Calculated properties

[r2SCAN-D4//ωB97X-D3(BJ)] the reactant complex of the gas-phase silylation NiCl2 + SiHCl3 → Ni(SiCl3)Cl + HCl, triplet (remark: not checked against measurements): relative enthalpy ΔH at 298 K (isolated reactants taken as zero) = -30.2 kJ/mol
[HISS] vacant O site near the junction of Si4O5N2 with the (001) surface of Si, 1.9 Å into the amorphous Si4O5N2 from interface 1, total charge 0, reaction: Si-Si + HF → Si-F + H-Si (remark: one path at one site in one model; not checked against measurements): forward activation energy = 0.80 eV, E_a,rev = 2.45 eV, ΔE_rxn = -1.65 eV
[detailed balance with unit sticking on rev-vdW-DF2] Al(CH3CH(CH2)CH3)3* on Al-terminated Ni2Al3(10-11) (remark: this method missed its lab check on binding energies; some starts fell apart, so it may be short-lived): log10 of the rate constant for desorption in s⁻¹ at 200 °C = 3.4, log10 of the rate constant for desorption in s⁻¹ at 300 °C = 6.1, log10 of the rate constant for desorption in s⁻¹ at 400 °C = 7.9
[ωB97M-V//ωB97X-D3(BJ)] the gas-phase protolysis Ru(CH3O)F4 + CH3OH → Ru(CH3O)2F3 + HF (remark: this method missed its lab check on activation energies; spin-contaminated): enthalpy of activation at 298 K (doublet pathway, from separated reactants) = -22.5 kJ/mol
[r2SCAN+rVV10] polar Pca2₁ ZrO2 with cation-site fractions of 6.25% Sr and 6.25% W, stress-free, single Zr28Sr2W2O64 special quasirandom structure, collective polarization reversal through the nonpolar tetragonal intermediate: transition-state cell volume normalised by the number of cation sites = 34.68 Å^3, calculated electronic band gap (at the transition state) = 3.14 eV
[DD-PBE0 on HSE06 geometries] gallium mononitride (GaN), As_{N}–Be_{Ga} complex, charge 0, spin 1/2, about Cs symmetry, nucleus: Ga with 4 N at 1.94 to 1.95 Å, 4.77 Å from the atom with the most spin, mean of 2 alike (remark: the sign means little, as η is near 1): nuclear quadrupole coupling constant (NQCC) of gallium-69 = 3.16 MHz
[PBE0-D3(BJ)//ωB97X-D3(BJ)] IrHCl2···Al(CH3)2Cl product complex formed by gas-phase ligand exchange between IrCl3 and AlH(CH3)2, triplet spin state (remark: not checked against measurements; strong spin-orbit coupling is left out): relative enthalpy ΔH at 298 K (isolated reactants taken as zero) = -315.1 kJ/mol
[harmonic transition-state theory on RPBE//rev-vdW-DF2] dissociation of adsorbed Si3H8 into adsorbed SiH3SiH2 and SiH3 on Si-terminated Mo3Si(110) with 17.0 preadsorbed O atoms per nm², lateral cell area: 1.35 nm² (remark: the layer has a lower arrangement that the search missed; the surface itself rearranges; the program warned about an electronic state; counts from the reactant's rearranged layer; the top may be too high, as its layer is in a higher form than the reactant's; the search may have missed a lower arrangement of the layer; may include a further rebuilding of the surface; no saddle, and the path may rise further): log₁₀ of the reaction probability per gas-surface collision at 300 °C, without blocking by the layer = -35.0
[RPBE] Ga at the (10-11)[1-210] symmetric tilt grain boundary in hcp Ru, one solute atom per 0.66 nm² (remark: only its sign in r2SCAN was checked against measurements): change in ideal work of separation per segregant atom, Rice-Wang thermodynamic model, segregant at its most favourable site on either fracture surface (negative if embrittling) = -1.02 eV
[PBEsol on HSE06 geometries] monoclinic hafnium(IV) oxide, In_{Hf}–Sc_{Hf} complex, charge -1, spin 1/2, about C1 symmetry, nucleus: O with 2 Hf at 2.05 to 2.07 Å and 1 Sc at 2.15 Å, 2.4 Å from the atom with the most spin (remark: a lower, rearranged state exists): ¹⁷O A_iso = -27.9 MHz, anisotropic ¹⁷O hyperfine coupling constant b (A∥ = a + 2b) = -38.5 MHz, e²qQ/h for ¹⁷O = -3.94 MHz, integrated spin magnetization in the atom's Voronoi volume = 0.250 electrons
[r2SCAN+rVV10//rev-vdW-DF2] the reaction SiCl2CH3* → CH3* + SiCl2* on Mo/Si-terminated tetragonal MoSi2(110) (remark: not checked against measurements): ΔE of reaction with adsorbates at infinite separation = 0.50 eV
[HSE06 on r2SCAN geometries] amorphous In-Ga-Zn-O (In:Ga:Zn = 2:3:1), Zn atom (bonded to 4 O; 3.03 Å from the defect) at an O vacancy holding one H (charge +1; as H on metal; the missing O was bonded to 2 In and 1 Ga; nearest metals Ga at 1.9 Å, In at 1.9 Å, In at 2.5 Å, Ga at 2.9 Å and Zn at 3.0 Å) (remark: such values missed their lab check; a learned potential made the glass; the sign means little, as η is near 1): zinc-67 quadrupolar coupling C_Q = -23.7 MHz
[DD-PBE0 on HSE06 geometries] C in Fd-3m, Ir on C's site, charge 0, spin 1/2, about C3v symmetry, nucleus: C with 4 C at 1.54 to 1.56 Å, 3.08 Å from the atom with the most spin, mean of 3 alike: isotropic HFCC for ¹³C = 8.42 MHz, ¹³C anisotropic hyperfine parameter b (A∥ = a + 2b) = 0.61 MHz, integrated spin magnetization in the atom's Voronoi volume = 0.005 electrons
[binary-encounter-Bethe (BEB) theory on Hartree-Fock orbitals with an ωB97M-V threshold] gaseous CaI2, name: calcium diiodide (remark: this method missed its lab check): peak total electron-impact ionisation cross-section = 15.1 Å²
[r2SCAN meta-GGA] ferroelectric lithium metatantalate, point defect Au_{Ta}: QTAIM charge of the Au atom with the defect in the +3 charge state = 1.85 e, QTAIM charge of the Au atom with the defect in the +2 charge state = 1.87 e, QTAIM charge of the Au atom with the defect in the +1 charge state = 1.84 e, QTAIM charge of the Au atom with the defect in the 0 charge state = 1.79 e, QTAIM charge of the Au atom with the defect in the -1 charge state = 1.56 e, QTAIM charge of the Au atom with the defect in the -3 charge state = 1.02 e
[DD-r2SCAN] alpha-Al2O3 in R-3c, Au on Al's site, net spin 1 μB at charge +1 and 2 μB at charge 0: charge-state transition level (+/0) referenced to the VBM = 3.23 eV, charge-state transition level (+/0) under the CBM = 6.92 eV
[r2SCAN+rVV10 with PBEsol's Born charges and ε∞] TiO2/SiO2 superlattice (rutile phase, (101) stacking), alternating 3 and 1 cation planes, relaxed to zero stress, space group P21/c, ideal rutile axes, single-domain response at constant strain and 0 K (remark: this method missed its lab check; undoped rutile TiO2 comes out much too soft): cross-plane relative permittivity ε_r between applied fields of ±1 MV/cm = 86.2, ΔP_⊥ at an out-of-plane field of 1 MV/cm = 7.54 μC cm⁻², energy-storage density W at E = 1 MV/cm (E ⊥ layers) = 3.71 J/cm³
[HSE06 hybrid DFT] ordered In0.25Al0.75P in P-43m, no. 215, point defect Bi_{P}, chemically ordered alloy (remark: spin-orbit coupling matters here, and is left out; the host's gap may be too narrow): charge-state transition level (+/0) referenced to the VBM = 0.22 eV, charge-state transition level (+/0) under the CBM = 2.18 eV
[ωB97X-D3(BJ)] gas-phase insertion reaction of SiCl2 with CrO2Cl2 giving CrO2(SiCl3)Cl (remark: a species has a lower, rearranged form): Δ_rS(298 K, 1 bar) = -162.0 J/(mol K), zero-point energy correction to the reaction enthalpy = 4.6 kJ/mol
[RPBE on r2SCAN geometries] niobium(III) nitride (NbN) in P-6m2, no. 187, Ge diffusion via vacancies, substitutional on the Nb site, paired with V_Nb (remark: not checked against measurements; activation energies built on it missed their lab check): E_m in the (001) plane = 2.13 eV, E_m (3D), upper bound = 3.19 eV, peak energy of the highest impurity–vacancy exchange step, measured from the most strongly bound impurity–vacancy pair = 0.05 eV
[LAK on r2SCAN geometries] amorphous In-Ga-O with In:Ga = 1:2, O atom (bonded to 2 In and 1 Ga; 2.94 Å from the defect) at interstitial H (charge -1; as a hydroxyl; nearest metals Ga at 2.4 Å, Ga at 2.5 Å, Ga at 2.6 Å, Ga at 2.6 Å and In at 2.8 Å) (remark: such values missed their lab check; a learned potential made the glass; metals trap two of the electrons, and in HSE06 such forms are almost never as stable as charge +1; includes a lasting rearrangement of the glass): electric quadrupole coupling constant C_Q of the O-17 nucleus = 5.98 MHz
[harmonic transition-state theory on r2SCAN+rVV10//rev-vdW-DF2] reaction Rh(EtCp)(cod)* → Rh(cyclo[CCH2CH2CHCHCH2CH2CH])(EtCp)* + H* on Rh(211) precovered with 11.2 H per nm², 1.78 nm² cell, cod: 1,5-cyclooctadiene (remark: the same calculation in rev-vdW-DF2 missed its lab check on clean surfaces' barriers; an adsorbate's ring lies on the surface, and has nearly left its metal; the barrier may be too high, as the path starts above the reactants' lowest state; the slab's lower magnetic state isn't used; may be too fast, as any rise to the separated fragments isn't counted): log10 of the rate constant of the forward reaction in s⁻¹ at 200 °C = 7.3, log10 of the rate constant of the forward reaction in s⁻¹ at 300 °C = 8.3, log10 of the rate constant of the forward reaction in s⁻¹ at 400 °C = 8.9
[r2SCAN with HSE06 band edges] ordered Ga0.25Al0.75P in P-43m, no. 215, point defect Li_{Al}, chemically ordered alloy (remark: a further charge may be stable): most positive stable charge state = 4 e, minimum stable charge state = -2 e
[binary-encounter-Bethe (BEB) theory on G0W0 levels//ωB97X-D3(BJ)] gaseous Ga(SH)3, name: tris(sulfanyl)gallium (remark: not checked against measurements): ionization rate constant K_iz for Maxwellian electrons at T_e = 2 eV = 5.2e-16 m³/s, ionization rate constant K_iz for Maxwellian electrons at T_e = 3 eV = 4.2e-15 m³/s, ionization rate constant K_iz for Maxwellian electrons at T_e = 5 eV = 2.6e-14 m³/s, ionization rate constant K_iz for Maxwellian electrons at T_e = 10 eV = 1.2e-13 m³/s
[harmonic transition-state theory on RPBE//rev-vdW-DF2] reaction NiCp(NO)* → Ni(cyclo[CCHCHCHCH])(NO)* + H* on Si-terminated NiSi2(111) precovered with 7.8 H per nm², lateral cell area: 1.15 nm² (remark: the surface itself rearranges; the layer rearranges into a higher form than its reference, and a lower one may exist; may be too fast, as any rise to the separated fragments isn't counted): log₁₀ of the reaction probability per gas-surface collision at 300 °C, without blocking by the layer = -26.9
[RPBE//rev-vdW-DF2] the reaction SiCl4* → SiCl3* + Cl* on Si-terminated NbSi2(10-12) precovered with 9.1 Cl per nm², 1.53 nm² cell (remark: the surface itself rearranges; the layer rearranges into a lower form than its reference; the layer has a lower arrangement that the search missed; the barrier may be too high, as the path starts above the reactants' lowest state; counts from the reactant's rearranged layer; the top may be too high, as its layer is in a higher form than the reactant's; the search may have missed a lower arrangement of the layer; may include a further rebuilding of the surface; the barrier may be too low, as DFT didn't follow the whole path; the reactant is unbound in this method, so this means little): activation energy from the adsorbed reactant = 2.89 eV
[HSE06-D3(BJ) on r2SCAN+rVV10 geometries] α-In2Se3-type In2S3 bilayer with AcBbA BcCaB stacking and the fourfold-coordinated cations of both layers next to the interface, ε_xx = ε_yy = +4%, atomic planes listed from the bottom, A/B/C for anions and a/b/c for cations (remark: not checked against measurements): Δφ (electrostatic potential in vacuum, above minus below) = 73.3 mV
[HSE06 on r2SCAN+rVV10 geometries] Sc-doped monoclinic Hf0.5Zr0.5O2 (P21/c) with Sc on 12.5% of cation sites and charge-compensating vacancies on 3.12% of O sites, epitaxially strained to the (111) plane of the polar phase at +2% biaxial strain, in its own lowest-energy orientation, single Hf14Zr14Sc4O62 SQS (remark: not checked against measurements; the polar phase is strongly distorted): energy relative to the polar orthorhombic Pca2_1 film = 9.5 meV per formula unit
[DD-r2SCAN] bixbyite In2O3 in Ia-3, Ag on In's site, on the In site with 6 O neighbours at a mean 2.18 Å, net spin 0 μB at charge +2 and 1 μB at charge +1 (remark: a lower electronic state was found; the host also self-traps holes; such barriers missed their lab check, and real ones can be far lower): ΔE_b for hole capture, q = +1 (classical, from potential energy curves along the configuration coordinate) = 0.00 eV, Marcus-theory energy barrier to hole capture, initial charge +1 = 0.01 eV
[GGA-PBEsol] Mg and Hf co-doped wurtzite AlN (8.33% and 8.33% of cation sites, respectively), (0001) film with ε_xx = ε_yy = +2% in the film plane, one Al40Mg4Hf4N48 SQS supercell, all dipoles reversed together via the layered hexagonal structure (remark: the same calculation in r2SCAN+rVV10 missed its lab check; real films switch at far lower fields): intrinsic coercive field from max. dE/dP along the path, forward switching = 17.7 MV/cm, ideal coercive field from the steepest point of the switching energy profile, backward = 17.4 MV/cm
[rev-vdW-DF2] bare RuAl(110), ordered monolayer of the phosphonic acid C11H25O3P (R-PO(OH)2 → RPO3H* + ½ H2, R = undecyl), 3.19 molecules per nm², 2 per cell (remark: r2SCAN+rVV10's magnetism here may be an artefact): number of tail bonds in the gauche conformation = 0 per cell, average number of bonds to the surface = 3 per molecule, average distance from the adsorbate's O to the surface Al atoms it is bonded to = 1.95 Å, average distance from the adsorbate's O to the surface Ru atoms it is bonded to = 2.43 Å
[r2SCAN+rVV10] β-Si3N4(0001) (6.0 NH2 nm⁻², 6.0 NH nm⁻²) covered with 1.3 nm⁻² of adsorbed HF, reaction HF(g) → HF(surface, split or whole), A = 1.50 nm² per surface cell (remark: not checked against measurements): average reaction energy from zero to this coverage = -1.38 eV, ΔE_r averaged over the coverage interval starting at 0.7 nm⁻² and ending at this coverage = -1.46 eV